orthorhombic Nb2CN (space group #44) was studied in DFT (PBEsol), where its density of states within about 0.2 eV of the Fermi level equals 0.428 states/eV per atom.
Within DFT-LDA, a (001) slab of FeS2 (about 8 Å thick, with Se for the outermost S) is found to have an ionization energy of 5.0 eV.
Within DFT (PBEsol), Ga-site Zn (site 2 of 4) in monoclinic Ga6P5N (space group #8) (1 in 18) is found to have a substitution energy of 0.6 eV.
A 2D sheet of monoclinic Sn3S5Se (space group #8) (2 layers) was studied in HSE06@PBE, where its calculated band gap equals 1.8 eV.
a (100)-oriented tetragonal LuNaSSe surface (space group #109) (11.2 Å film) was studied in vdW-DF-cx, where its calculated band gap equals 2.2 eV.
Within DFT (PBEsol), a (100)-oriented orthorhombic Si3CGe2 surface (space group #44) (7.2 Å film) is found to have a density of states within about 0.2 eV of the Fermi level of 0.139 states/eV per atom.
Within DFT (PBE), a (100)-oriented MnP-type PdSi surface (space group #62) (8.3 Å film) is found to have a work function of 4.7 eV.
trigonal GaAl2P3 (space group #156) was studied in HSE06@PBE, where its calculated smallest direct gap equals 2.980 eV.